Within HSE06 hybrid DFT, the 3d5/2 core orbital of strontium in orthorhombic strontium orthostannate (Sr2SnO4) in Cmce is found to have a core-level binding energy referenced to the VBM of 129.53 eV.

rhombohedral zinc manganese oxide ZnMn4O8 in R-3m was studied in r2SCAN+U, where its mean Zn on-site force constant equals 123 N/m, its mean Mn on-site force constant equals 360 N/m and its mean O on-site force constant equals 211 N/m.

Within r2SCAN+rVV10, orthorhombic C8H4N4O2Pb in C2221 is found to have a formation enthalpy of -0.2 eV atom⁻¹.

Within r2SCAN meta-GGA, rhombohedral lead magnesium oxide PbMgO3 in R3c is found to have a mean vibrational wavenumber of the Pb sublattice of 134 cm⁻¹, a mean vibrational wavenumber of the Mg sublattice of 322 cm⁻¹ and a mean vibrational wavenumber of the O sublattice of 413 cm⁻¹.

rhombohedral tin disulfide (SnS2) in R-3m was studied in r2SCAN+SOC, where its intrinsic thermopower at 900 K equals -452 μV K⁻¹.

Within HSE06+SOC, electrons as charge carriers in orthorhombic rubidium zinc sulfide Rb2Zn3S4 in Ibam is found to have a 300 K Seebeck coefficient when doped to 1e+18 carriers per cubic centimeter of -322 μV K⁻¹, a 300 K Seebeck coefficient when doped to 1e+19 carriers per cubic centimeter of -144 μV K⁻¹ and a 300 K Seebeck coefficient when doped to 1e+20 carriers per cubic centimeter of -37 μV K⁻¹.

trigonal InSiSe3 in P-31m was studied in HSE06+SOC, where its intrinsic thermopower at 900 K equals -611 μV K⁻¹.

Hole carriers in orthorhombic barium yttrium oxide (BaY2O4) in Pnma was studied in r2SCAN+SOC, where its 900 K Seebeck coefficient when doped to 1e+18 carriers per cubic centimeter equals 822 μV K⁻¹, its 900 K Seebeck coefficient when doped to 1e+19 carriers per cubic centimeter equals 624 μV K⁻¹, its 900 K Seebeck coefficient when doped to 1e+20 carriers per cubic centimeter equals 426 μV K⁻¹ and its 900 K Seebeck coefficient when doped to 1e+21 carriers per cubic centimeter equals 232 μV K⁻¹.